DFT results

tetragonal MgGeN2 (magnesium germanium nitride) (No. 92); r2SCAN; volume 12.1 Å³/atom
monoclinic CsAlSeS (No. 9); r2SCAN; volume 33.1 Å³/atom
hexagonal TiNb3O6 (No. 182); r2SCAN; volume 11.6 Å³/atom
Pb2TeS (Pmn21); r2SCAN; volume 31.6 Å³/atom